DFT results

Compound & Symmetry & Case & Functional & Remark & Result \\
\hline
Ge & Fd$\bar{3}$m & periodically ordered alloy containing 1 Ga_Ge per 16 Ge lattice sites, charge-neutral Ge$_{15}$Ga cell with F$\bar{4}$3m symmetry & PBEsol & - & mean lattice constant a (of the host's cell) 5.675 Å \\
originally adsorbate-free (111) facet of bixbyite Y$_2$O$_3$ after an uptake of 6.2 HBr per nm² & - & cell area 1.94 nm² & r2SCAN+rVV10 & a rebuilt layer, which a real surface needn't reach & mean Bader charge before the modification (lifted surface O bonded to 2 H of the added atoms) -1.48 e; mean Bader charge after the modification (lifted surface O bonded to 2 H of the added atoms) -1.22 e \\
an O vacancy near the interface of Al2O3 on Ga-terminated GaAs(001) & - & 5.9 Å into the amorphous Al2O3 from interface 2, the lower cation-terminated (001) face of GaAs against Al2O3, at a site bonded to 3 Al & HSE06 & one site in one model; includes a wider rearrangement of the stack; a lower structure may be missing; this method missed its lab check & effective correlation energy U (charge +1) -1.40 eV \\
zincblende BN & - & Bi-for-B substitution & HSE06 & not converged with the cell's size & emission width at 300 K (electron capture at charge +2) 0.68 eV \\
amorphous HfO2 on amorphous In3GaZn2O8 & - & W on In's site with added H (charge +4; 4.5 Å into the amorphous In3GaZn2O8 from the interface; nearest its centre are O at 1.3 Å, W at 1.5 Å and H at 1.5 Å) in a stack & PBEsol on HSE06 geometries & atoms' shifts narrowly missed their lab check; one small model of the interface; includes a wider rearrangement of the stack & initial-state Zn 2p binding-energy shift caused by the defect (one atom 3.8 Å from the defect's centre) 0.75 eV; initial-state In 3d binding-energy shift caused by the defect (one atom 4.0 Å from the defect's centre) 0.50 eV; initial-state O 1s binding-energy shift caused by the defect (one atom 4.3 Å from the defect's centre) 0.63 eV; initial-state Ga 2p binding-energy shift caused by the defect (one atom 4.5 Å from the defect's centre) 0.47 eV; initial-state O 1s binding-energy shift caused by the defect (one atom 4.5 Å from the defect's centre) 0.61 eV \\
α-cristobalite SiO2(101) with 4.9 single silanols per nm² & - & N atom (in a molecule with no bond to the surface; bonded to H, N and C; accepting an H bond from O, donating an H bond to O) of intact adsorbed MeNHNH2, coverage 0.61 per nm² & PBEsol ΔSCF on r2SCAN+rVV10 geometries & its lab check passed, but had no case like this & core-level N 1s binding energy (from the vacuum level of the adsorbate-free surface, calibrated to one measured line) 406.36 eV \\
a Ga vacancy near the interface of pseudomorphic Al0.25Ga0.75N on GaN(0001) & - & 3.5 Å into the Al0.25Ga0.75N from interface 2, the N face, (000-1), of GaN against Al0.25Ga0.75N, at a site bonded to 4 N & r2SCAN & one site in one model; one charge is only metastable; the defect moves or rebonds away from this site; includes a wider rearrangement of the stack; the same calculation in HSE06 missed its lab check & transition level above valence band of GaN (+4/+3) -0.50 eV; transition level above valence band of GaN (+3/0) -0.05 eV \\
an SnS-type monolayer of SnGeS2 (Ge and S above, Sn and S below) & - & relaxed from a polar start & HSE06 on r2SCAN+rVV10 geometries & not checked against measurements & in-plane 2D polarization 454 pC/m; electrostatic potential step (vacuum above minus below) -0.460 V; effective charge of a metal atom over its polar displacement 4.1 e \\